Computed values

[PBEsol ΔSCF on r2SCAN+rVV10 geometries] pristine GaAs(110), C atom (bonded to 2 H, C and S) of intact adsorbed EtSH, surface coverage 0.74 nm⁻² (remark: its lab check passed, but had no case like this; less sure, as electrons probably drifted into a level that the hole pulls down): C 1s core-level binding energy (CLBE, from the surface's pre-adsorption vacuum level, aligned to one measured peak) = 290.70 eV
[r2SCAN meta-GGA] monoclinic ZrO2 (space group P21/c), Sr on Zr's site, charge -2 (remark: such values missed their lab check, which had only other elements): Zr 3d binding energy shift from the defect-free crystal in the initial-state approximation, for one atom 3.4 Å from the defect centre (lower value of 2 site types at this distance) = -0.52 eV, Zr 3d BE(defective) − BE(pristine), initial state only, single atom, higher-valued of 2 kinds of site at 3.4 Å from the defect centre = -0.34 eV, zirconium 3d initial-state chemical shift in binding energy, referenced to the perfect lattice and averaged over the 2 atoms in the lower-valued of 2 distinct sets lying 3.5 Å from the centre of the defect = -0.48 eV, Zr 3d BE(defective) − BE(pristine), initial state only, 2-atom mean for the higher-valued of 2 kinds of site at 3.5 Å from the defect centre = -0.35 eV, initial-state Zr 3d core-level shift ΔEB with respect to the perfect crystal for the atom at 3.6 Å from the defect centre = -0.36 eV, initial-state Zr 3d core-level shift ΔEB with respect to the perfect crystal for the atom at 4.0 Å from the defect centre = -0.55 eV
[DD-PBE0] F on O's site in amorphous In-Ga-Zn oxide (In:Ga:Zn = 3:1:2), at an O site originally bonded to In at 2.09 Å, In at 2.10 Å, In at 2.15 Å, Fermi level at the conduction band minimum, against ½F2 and ½O2 (remark: a learned potential made the glass; not checked against measurements; one site in one model): formation energy in charge state +1 = -0.69 eV
[r2SCAN meta-GGA] V_O filled by one H in low-density amorphous InGaZnO4 (mass density 4.75 g/cm³), site average (remark: a learned potential made the glass; not checked against measurements): lowest elementary-step barrier for H leaving a metal to become a hydroxyl, charge +1 = 1.18 eV, smallest activation energy for an elementary H jump between metal cations, charge state +1 = 1.54 eV
[PW6B95-D3(BJ)//ωB97X-D3(BJ)] reactant complex of the gas-phase ligand exchange Ir(acac)(CO)2 + BCl3 → IrCl(CO)2 + BCl2OC(CH3)(CHC(CH3)(O)), singlet; acac: acetylacetonate (remark: not checked against measurements): H(298 K) − ΣH(free reactants, 298 K) = -9.2 kJ mol⁻¹
[ωB97M-V//r2SCAN+rVV10] otherwise clean GaN(10-10), reaction NH3(g) + H* → NH2* + H2(g) (exchange with a surface group; the molecule's H atom bonds to the surface group's H atom, and the rest of the molecule stays on the surface) at a surface Ga atom, 1.32 nm² cell (remark: not checked against measurements): ΔE_ads before reaction (negative if bound) = -1.70 eV, E(separated products) − E(separated reactants) = -0.18 eV, E(adsorbed products) − E(separated reactants), before desorption = -0.35 eV, E_des of the gaseous product = 0.17 eV
[r2SCAN + T-matrix and Boltzmann transport] 4H-SiC (space group P63mc), Au on C's site, 4H polytype, hexagonal (h) C site, charge +3, no free-carrier scattering, 1e20 defects/cm³, averaged over directions (remark: this method missed its lab check on dopants that give free carriers; the defect's scattering is probably a little low): phonon thermal conductivity kph at 300 K for a Casimir length of 20 nm = 24.3 W/m·K, phonon thermal conductivity kph at 300 K for a Casimir length of 100 nm = 51.8 W/m·K, phonon thermal conductivity kph at 300 K for a Casimir length of 1000 nm = 85.8 W/m·K
[ωB97M(2)//PBE0-D3(BJ)] gas-phase reaction Ti(C5Me5)(OMe)3 + H2O → Ti(OH)(OMe)3 + C5Me5H (remark: not checked against measurements): heat of reaction at 298 K (ΔH, negative if exothermic) = 32.7 kJ mol⁻¹
[r2SCAN+rVV10] surface-fluorinated wurtzite ZnO(10-10), θ(F) = 11.9 nm⁻², ligand transfer F* + SOCl2 → Cl* + SOFCl, which hands Cl to a top Zn atom (originally bonded to 4 F and 1 O), 1.34 nm^2 surface supercell (remark: the surface is metastable, as it has a lower form): chlorine-zinc distance in the transition-state geometry, for the bond that forms = 3.04 Å, sulfur-fluorine distance in the transition-state geometry, for the bond that forms = 2.13 Å, r(S-Cl) at the TS, bond broken = 2.93 Å, F-Zn distance at the transition state, a bond that the reaction breaks, shorter of two = 2.15 Å, r‡(F-Zn), longer of two cleaved bonds = 2.18 Å, ν_imag of the transition state (lower bound) = 93 cm-1
[r2SCAN + transition-state theory with r2SCAN vibrations] Os2Al3 (space group I4/mmm, tetragonal), ideal stoichiometry (remark: this method missed its lab check on diffusion in compounds; uses lower magnetic states in which it wasn't relaxed; a lower path may exist): activation energy for net-transport (non-tracer) diffusion of Al in the basal plane at 300 °C = 3.52 eV, log10 of the mass-transport (not tracer) diffusion coefficient of Al in cm²/s at 100 °C in the basal plane = -48.9, log10 of the mass-transport (not tracer) diffusion coefficient of Al in cm²/s at 300 °C in the basal plane = -32.3, log10 of the mass-transport (not tracer) diffusion coefficient of Al in cm²/s at 400 °C in the basal plane = -27.7, in-plane (basal) D0 for net mass transport of Al, non-tracer = 0.05 cm²/s, activation volume for net-transport (non-tracer) diffusion of Al in the basal plane = 0.55 atomic volumes
[harmonic transition-state theory on rev-vdW-DF2] step in which adsorbed Al(CH3)2 and adsorbed TaCl5 react to give adsorbed Al(CH3)2Cl and adsorbed TaCl4 on Al-terminated Al3Ta(110) (remark: this method missed its lab check on barriers; the program warned about an electronic state): log10 of the reverse rate coefficient in s⁻¹ per surface site at 300 °C, for unit coverages of the reacting species = 0.4
[r2SCAN+rVV10] m-phase Hf0.75Zr0.25O2 with P21/c symmetry, fully relaxed, single Hf24Zr8O64 SQS: ⟨Z*⟩ of Hf = 5.16 e, ⟨Z*⟩ of Zr = 5.23 e, ⟨Z*⟩ of O = -2.59 e
[HSE06 hybrid DFT] LaAl (space group Cmcm, orthorhombic), r²SCAN geometry, cell setting with c < b < a: ballistic conductance per unit area across the (111) plane = 0.201 ×10¹⁵ S/m²
[HSE06-D3//r2SCAN+rVV10] SiMe3(NMe2) adsorbed on β-Si3N4(0001) with 6.0 F and 6.0 NH per nm², non-dissociative adsorption, θ = 0.67 nm⁻² (remark: not checked against measurements): E_ads (negative for stable adsorption) = -0.57 eV
[LAK on r2SCAN geometries] amorphous oxide with a metal composition of In:Ga:Zn = 1:2:1, Ga atom (bonded to 4 O; to 5 O without the defect; 2.49 Å from the defect) at an O vacancy (charge 0; the missing O was bonded to 1 In, 2 Ga and 1 Zn; nearest metals In at 1.4 Å, Ga at 1.8 Å, Zn at 2.5 Å, Ga at 2.5 Å and Ga at 3.5 Å) (remark: such values missed their lab check; a learned potential made the glass): ⁷¹Ga quadrupolar coupling constant C_Q = -11.5 MHz
[HSE06 hybrid DFT] quartz (SiO2) (space group P3_221, trigonal), interstitial Au atom, at the lowest point of the migration energy curve (remark: a rival form or path lies close; not checked against measurements): lowest principal value of the elastic dipole tensor for q = -1, EF = E_VBM (positive = expansive) = 7.2 eV, middle eigenvalue of the elastic dipole tensor, charge state -1, EF at the valence band maximum (positive for lattice expansion) = 9.0 eV, elastic dipole tensor, max. principal value (q = -1, EF at VBM, > 0 for expansion) = 11.1 eV
[rev-vdW-DF2] reaction AlH(dmap)* → AlH* + dmap* on Al-terminated θ-CuAl2(001), dmap: 1-dimethylamino-2-propoxide (remark: DFT didn't follow the whole path): Al-O bond length in the transition state (breaking bond) = 2.49 Å, transition-state imaginary-mode wavenumber with immobile slab atoms, sign dropped = 109 cm-1, net Bader charge of the adsorbate at the transition state = -1.36 e, zero-point vibrational energy correction to the forward reaction barrier = -0.06 eV
[r2SCAN on PBEsol geometries] CoSi (space group P2_13, cubic), chemical (antisite) disorder, long-range order parameter 0.50, where 1 is ordered and 0 random, begun with parallel moments (remark: the lattice partly rebuilt itself on relaxing; a cell changed shape, which a film might not allow; not fully relaxed; this functional tends to overestimate metals' moments): average magnitude of the atomic magnetic moments = 0.17 Bohr magnetons, max. abs. site magnetic moment = 1.65 Bohr magnetons
[r2SCAN+rVV10] one Ne atom on free-standing graphene with a ten-atom hole (two fused rings) whose 8 rim atoms each carry one H, physisorbed: guest–midplane distance = 1.72 Å, distance to the centre of the defect measured parallel to the sheet = 0.04 Å, atoms-in-molecules (Bader) charge of the neon atom = -0.01 e, nearest-neighbour Ne(guest)–H(sheet) separation = 2.76 Å, nearest-neighbour Ne(guest)–C(sheet) separation = 3.55 Å, greatest distance by which a membrane atom is displaced = 0.07 Å
[r2SCAN ΔSCF on HSE06 geometries] structural model 2 of SiO2 on (001)-oriented Si, O atom (bonded to 2 Si at 1.61 to 1.62 Å with an angle of 135°; 3.0 Å from the defect's centre; 3.1 Å into the amorphous SiO2 from the interface) at an O vacancy with added 2 F (charge 0; 0.4 Å into the amorphous SiO2 from the interface) in a stack (remark: atoms' shifts narrowly missed their lab check; one small model of the interface): EB(O 1s, with defect) − EB(O 1s, same atom without defect) = 0.27 eV
[scalar-relativistic CCSD(T)] pair of neutral Ne and Cs atoms in vacuum, lowest-lying state found, measured from the free-atom dissociation limit (remark: not checked against measurements): interaction energy ΔE_int at 0.2 Å = 9732.5 eV, interaction energy ΔE_int at 0.25 Å = 6000.1 eV, interaction energy ΔE_int at 0.3 Å = 3987.5 eV, interaction energy ΔE_int at 0.4 Å = 1980.6 eV, interaction energy ΔE_int at 0.45 Å = 1434.0 eV, interaction energy ΔE_int at 0.5 Å = 1062.0 eV
[DFT-LDA] anatase phase of TiO2, (112) film, +0.5% epitaxial strain, C2/c phase, ideal anatase axes, a ≤ b, monodomain, at constant strain and T = 0 K (remark: the same calculation in r2SCAN+rVV10 missed its lab check): relative permittivity normal to the film between −1 and +1 MV/cm = 45.9, out-of-plane induced polarization at 1 MV/cm = 3.97 μC/cm², capacitive energy density at 1 MV/cm (E ⊥ film plane) = 1.97 J/cm³
[transition-state theory on r2SCAN+rVV10] amorphous WO3 slab with a surface OH density of 4.1 per nm², modeling the native oxide on tungsten, reaction O-H* + HfCl4 → O-HfCl3* + HCl at a full inhibitor layer of acetic acid (bound by AcOH + OH* → C2H3O2* + H2O; 3.4 per nm²), less one molecule per cell,, cell footprint 1.46 nm², gas pressure set to 10 Pa (remark: not checked against measurements; one patch of a glass that a learned potential made; with estimated vibrations): log10 of the rate constant of the reverse reaction in s⁻¹ at 250 °C = 12.5, log10 of the reaction probability at 250 °C = 0.0
[r2SCAN on r2SCAN+rVV10 geometries] bare Rh(111), Cl atom (in Cl3Ti; bonded to Ti, and to Rh of the surface; one of 2 alike) of the adsorbed product of the step TiCl4 → TiCl3* + Cl*, coverage 1.01 per nm² (remark: the product may have lower forms): net Bader charge of the chlorine atom in the ground state = -0.53 e, atoms-in-molecules (AIM) charge on Cl with the core vacancy present and its charge counted = -0.01 e, number of electrons gained by the adsorbate on core-hole formation from Bader analysis, which overestimates the charge transfer = 0.65